{"formula": "Mn3Si3O10", "sg": "C2/c, #15", "xc": "r²SCAN+U shifted to the HSE06 gap", "long-wavelength refractive index": 1.80, "electronic contribution to the dielectric constant": 3.25, "refractive index at a wavelength of 589 nm": 1.85, "optical birefringence (λ → ∞)": 0.132, "birefringence value (Δn) at λ = 589 nm": 0.154, "reciprocal dispersive power": 19}
{"formula": "CuNaH3", "sg": "P-1, #2", "xc": "r²SCAN shifted to the HSE06 gap", "long-wavelength refractive index": 1.92, "electronic contribution to the dielectric constant": 3.69, "refractive index at a wavelength of 589 nm": 2.09, "optical birefringence (λ → ∞)": 0.388, "birefringence value (Δn) at λ = 589 nm": 0.591, "direct absorption edge (α = 1 μm⁻¹) [eV]": 2.81}